First-principles data

HSE06 on r²SCAN+rVV10 geometries predicts that Hf0.5Zr0.5O2 with the monoclinic P21/c crystal structure (+2% biaxial strain relative to the polar phase's (011) plane, lowest-energy orientation for this phase, one Hf16Zr16O64 SQS cell) (remark: not checked against measurements) has a top of the occupied states relative to that of the polar orthorhombic Pca2_1 film, anion-aligned of -0.14 eV and a conduction band edge relative to that of the polar Pca21 film, with levels aligned at the anions of -0.16 eV.

HSE06 on r²SCAN+rVV10 geometries predicts that vacancy-compensated Ba-doped Pca2₁ Hf0.5Zr0.5O2, Ba on 3.12% of cation sites and vacancies on 1.56% of O sites (-2% biaxial strain relative to the polar phase's (001) plane, lowest-energy orientation for this phase, one Zr16Hf15BaO63 SQS cell) (remark: not checked against measurements) has a top of the occupied states relative to that of the polar orthorhombic Pca2_1 film, anion-aligned of -0.07 eV and a conduction band edge relative to that of the polar Pca21 film, with levels aligned at the anions of -0.10 eV.